First-principles data

RhFe3Zn2O8 (space group R-3m), gap: HSE06, wavelength: 589, thickness: 500 by an independent-particle absorption spectrum (r²SCAN+U, shifted to HSE06's gap) => theoretical offset of the absorption edge above E_g 0.02 eV, refractive index n (λ = 589 nm) 2.39, birefringence at a wavelength of 589 nm 0.143
BaNb2O4 (space group Pbcm), gap: HSE06, wavelength: 589, thickness: 500 by an independent-particle absorption spectrum (r²SCAN, shifted to HSE06's gap) => theoretical offset of the absorption edge above E_g 0.13 eV, refractive index n (λ = 589 nm) 2.97, birefringence at a wavelength of 589 nm 1.101
NbTaK2O6 (space group P4mm), gap: HSE06, wavelength: 589, thickness: 500 by an independent-particle absorption spectrum (r²SCAN, shifted to HSE06's gap) => theoretical offset of the absorption edge above E_g 0.88 eV, refractive index n (λ = 589 nm) 2.20, birefringence at a wavelength of 589 nm 0.085; vs lab value: KTa0.5Nb0.5O3 (alloy): refractive index 2.275 (film, at 488 nm)
V2CuAg5O8 (space group P1), gap: HSE06, wavelength: 589, thickness: 500 by an independent-particle absorption spectrum (r²SCAN, shifted to HSE06's gap) => theoretical offset of the absorption edge above E_g 0.41 eV, refractive index n (λ = 589 nm) 2.68, birefringence at a wavelength of 589 nm 0.216
post-titanite CaGe2O5, gap: HSE06, wavelength: 589, thickness: 500 by an independent-particle absorption spectrum (r²SCAN, shifted to HSE06's gap) => theoretical offset of the absorption edge above E_g 0.19 eV, refractive index n (λ = 589 nm) 1.88, birefringence at a wavelength of 589 nm 0.073
zincblende GaAs (space group F-43m), gap: G0W0, wavelength: 589, thickness: 500 by an independent-particle absorption spectrum (r²SCAN, shifted to G0W0's gap) => theoretical offset of the absorption edge above E_g 0.05 eV, refractive index n (λ = 589 nm) 3.67, birefringence at a wavelength of 589 nm 0.000; vs lab value: refractive index 3.3 (zincblende, 300 K)